{"compound": "(1 0 0)-oriented Ru2Sb2TeS surface", "space_group": "P2_1", "system": "t_film = 11.9 Å", "method": "revPBE", "remark": "doubtful", "workfunction [eV]": 4.51}